First-principles data

* HfGa2 (space group I41/amd), (001) surface, 12.6 Å film: vdW-DF-C09 electronic density of states near the Fermi level (within about 0.2 eV) 0.310 states/eV per atom
* Pd, (110) film, about 8 Å thick, with Pt for the outermost Pd: DFT (PBE) electronic density of states near the Fermi level (within about 0.2 eV) 2.316 states/eV per atom
* trigonal Nb<sub>2</sub>C (space group P-3m1): DFT (PBE) electronic density of states near the Fermi level (within about 0.2 eV) 0.456 states/eV per atom
* hexagonal Ge<sub>3</sub>C (space group P-6m2): r2SCAN meta-GGA electronic density of states near the Fermi level (within about 0.2 eV) 0.200 states/eV per atom
* PdSn4, (110) film, about 8 Å thick: DFT (PBEsol) (remark: doubtful) electronic density of states near the Fermi level (within about 0.2 eV) 0.470 states/eV per atom
* trigonal Au<sub>2</sub>Ag(11-20) slab (space group P-3m1), 4.3 Å thin film: DFT (PBE) (remark: doubtful) electronic density of states near the Fermi level (within about 0.2 eV) 0.505 states/eV per atom
* cubic AgCuNiSn(110) slab (space group F-43m), 4.4 Å thin film: r2SCAN meta-GGA electronic density of states near the Fermi level (within about 0.2 eV) 0.577 states/eV per atom
* orthorhombic TiPtSi<sub>2</sub>(100) slab (space group Pmn2<sub>1</sub>), 6.1 Å thin film: DFT (PBE) electronic density of states near the Fermi level (within about 0.2 eV) 0.622 states/eV per atom
* orthorhombic MnCoSi(100) slab, 11.4 Å thin film: DFT-LDA electronic density of states near the Fermi level (within about 0.2 eV) 0.793 states/eV per atom, DOS spin polarization near E<sub>F</sub> -18.89 %, highest spin moment of any atom 3.697 μ_B
* anti-ThCr2Si2-type Ce<sub>2</sub>BiO<sub>2</sub> (space group I4/mmm): revPBE+D3(BJ) electronic density of states near the Fermi level (within about 0.2 eV) 0.181 states/eV per atom, DOS spin polarization near E<sub>F</sub> 1.41 %, highest spin moment of any atom 1.027 μ_B
* orthorhombic W<sub>3</sub>Ge<sub>2</sub>Si<sub>4</sub>(100) slab (space group Fmm2), 6.9 Å thin film: DFT (PBEsol) electronic density of states near the Fermi level (within about 0.2 eV) 0.702 states/eV per atom
* delta-Ni2Al3 (space group P-3m1), (0001) surface, 9.8 Å film: DFT (PBE) electronic density of states near the Fermi level (within about 0.2 eV) 0.269 states/eV per atom
* monoclinic NiCu(001) slab (space group C2/m), 12.6 Å thin film: AM05 electronic density of states near the Fermi level (within about 0.2 eV) 1.186 states/eV per atom
* orthorhombic Ag<sub>3</sub>Sn(001) slab, 5.3 Å thin film: DFT (PBE) electronic density of states near the Fermi level (within about 0.2 eV) 0.393 states/eV per atom
* FeB-type HfSi (space group Pnma), (100) surface, 3.4 Å film: r2SCAN meta-GGA electronic density of states near the Fermi level (within about 0.2 eV) 0.746 states/eV per atom
* B2 CoFe(110) slab, 4.0 Å thin film: DFT (PBE) electronic density of states near the Fermi level (within about 0.2 eV) 0.779 states/eV per atom, DOS spin polarization near E<sub>F</sub> -57.46 %, highest spin moment of any atom 2.822 μ_B
* trigonal GeSiC(11-20) slab (space group P3m1), 8.2 Å thin film: DFT (PBEsol) electronic density of states near the Fermi level (within about 0.2 eV) 0.262 states/eV per atom
* monoclinic Co<sub>2</sub>GeSi (space group C2/m): r2SCAN meta-GGA electronic density of states near the Fermi level (within about 0.2 eV) 0.456 states/eV per atom
* monoclinic Ni<sub>2</sub>GeSi (space group P2<sub>1</sub>): r²SCAN+rVV10 electronic density of states near the Fermi level (within about 0.2 eV) 0.333 states/eV per atom
* rhombohedral CoZnAsBr (space group R3m): DFT-LDA electronic density of states near the Fermi level (within about 0.2 eV) 0.354 states/eV per atom, mean Fermi speed 3.637 10⁵ m/s
* orthorhombic TaNb<sub>2</sub>CN<sub>2</sub> (space group Immm): DFT (PBE) electronic density of states near the Fermi level (within about 0.2 eV) 0.440 states/eV per atom
* CaN2, (100) film, about 9 Å thick, with Mg for the outermost Ca: PBE+D3 electronic density of states near the Fermi level (within about 0.2 eV) 0.591 states/eV per atom
* L11 PtCu (space group R-3m), (11-20) surface, 8.2 Å film: DFT (PBEsol) electronic density of states near the Fermi level (within about 0.2 eV) 0.833 states/eV per atom
* alpha-TiCl<sub>3</sub>, 2D form, layer number N = 1: DFT-LDA electronic density of states near the Fermi level (within about 0.2 eV) 0.686 states/eV per atom, DOS spin polarization near E<sub>F</sub> 98.83 %, highest spin moment of any atom 0.735 μ_B
* Heusler VMn2Al (space group Fm-3m), (110) surface, 4.1 Å film: DFT-LDA (remark: doubtful) electronic density of states near the Fermi level (within about 0.2 eV) 0.920 states/eV per atom, DOS spin polarization near E<sub>F</sub> -44.37 %, highest spin moment of any atom 2.265 μ_B
* rutile MoO<sub>2</sub>(001) slab, 5.4 Å thin film: rVV10 electronic density of states near the Fermi level (within about 0.2 eV) 0.292 states/eV per atom
* rhombohedral CoRu(11-20) slab (space group R-3m), 5.2 Å thin film: DFT (PBEsol) electronic density of states near the Fermi level (within about 0.2 eV) 1.512 states/eV per atom, DOS spin polarization near E<sub>F</sub> -4.12 %, highest spin moment of any atom 1.517 μ_B
* Pb4C3Ge (space group P3m1): DFT (PBE) electronic density of states near the Fermi level (within about 0.2 eV) 0.292 states/eV per atom
* monoclinic CoPdSi<sub>2</sub> (space group P2<sub>1</sub>): DFT (PBE) electronic density of states near the Fermi level (within about 0.2 eV) 0.422 states/eV per atom
* ZrTiCoSi2 (space group I-4m2), (100) surface, 3.8 Å film: r2SCAN meta-GGA electronic density of states near the Fermi level (within about 0.2 eV) 0.865 states/eV per atom
* tetragonal MgSc<sub>2</sub>Ga<sub>2</sub> (space group P4/mbm): revPBE (remark: doubtful) electronic density of states near the Fermi level (within about 0.2 eV) 0.678 states/eV per atom
* orthorhombic TiIrSi<sub>2</sub>(100) slab (space group Pmn2<sub>1</sub>), 7.8 Å thin film: DFT (PBE) electronic density of states near the Fermi level (within about 0.2 eV) 0.573 states/eV per atom